| Crystal | Symmetry | System | Functional | Remark | Result |
|---|---|---|---|---|---|
| MoB (molybdenum monoboride) | I4$_{1}$/amd | - | HSE06 | not checked against measurements | ballistic conductance per area (across the (001) plane) 0.576 ×10¹⁵ S/m²; ballistic conductance per area (across the (100) plane) 0.771 ×10¹⁵ S/m²; ballistic conductance per area (across the (110) plane) 0.755 ×10¹⁵ S/m²; ballistic conductance per area (across the (101) plane) 0.768 ×10¹⁵ S/m²; ballistic conductance per area (across the (111) plane) 0.752 ×10¹⁵ S/m²; ballistic conductance per area (mean over all planes) 0.712 ×10¹⁵ S/m² |
| clean InP(110) surface | - | C atom (bonded to H and 2 C; one of 3 alike) of intact adsorbed pyridine, coverage 0.68 × 10¹⁴ cm⁻² | HSE06 ΔSCF on r²SCAN+rVV10 geometries | its lab check passed, but had no case like this; less sure, as electrons probably drifted into a level that the hole pulls down | core-level C 1s binding energy (from the vacuum level of the adsorbate-free surface, calibrated to one measured line) 290.46 eV |
| HCHO* decomposition to CH$_{2}$* and O* on the (111) face of rhodium carrying 1.9 acetylacetonate groups per square nanometer | - | 1.57 nm² cell, acac: acetylacetonate | RPBE//rev-vdW-DF2 | the clean surface's cell may differ in width | energy of the transition state less that on the clean surface, both relative to the gas 0.15 eV |
| Si vacancy near the Si$_{4}$O$_{5}$N$_{2}$/Si(001) interface | - | 1.0 angstroms inside the silicon from interface 1 | r²SCAN | one site in one model; one charge is only metastable; its rebonding leaves an atom further out short of a bond; the same calculation in HSE06 missed its lab check | transition level above valence band of Si (+2/+1) -0.28 eV |